At the one-shot HSE06 on r²SCAN+rVV10 orbitals and geometries level, a freestanding ZrO₂ membrane with (201) faces and 8 cation layers, derived from the antipolar orthorhombic Pbca polymorph (indexing cell: 10.1 × 5.3 × 5.1 Å, adsorbates: none) (remark: not checked against measurements; the k-mesh can miss a band edge) shows an average bulk-based EA of the two surfaces of 1.59 eV.
At the one-shot HSE06 on r²SCAN+rVV10 orbitals and geometries level, a polar o-phase (Pca21) HfO₂ (001) film with 6 layers of metal ions and vacuum on both sides (polar axis [001], (1×2) surface cell of 52 Å² with 1 × (F⁻ adsorbed on the P+ surface, F substituted for O on the P− surface)) (remark: not checked against measurements; the k-mesh can miss a band edge) shows an electron affinity of the P+ face measured from the bulk EC of 2.78 eV and an electron affinity χ of the negatively poled surface, referenced to the bulk conduction band minimum of 3.03 eV.
According to HSE06 on r²SCAN+rVV10 geometries, an unsupported (1̄11) nanosheet comprising 3 cationic layers of m-Hf₀.₅Zr₀.₅O₂ (P21/c) (ordering: alternating Hf/Zr planes, surface substitution: O → 2 F, substitutions per face per cell: 4, cell area: 44 Å²) (remark: not checked against measurements; the k-mesh can miss a band edge) has an average bulk-based EA of the two surfaces of 5.30 eV.